hybrid DFT (HSE06) run on ordered Ga0.875Al0.125As (F-43m), Sb_{Al} center, alloy with ordered site occupancies finished: shortest Sb–As bond length, q = +2 = 2.59 Å, distance of the Sb atom from the lattice site, charge +2 = 0.03 Å, shortest Sb–As bond length, q = 0 = 2.67 Å, distance of the Sb atom from the lattice site, charge 0 = 0.50 Å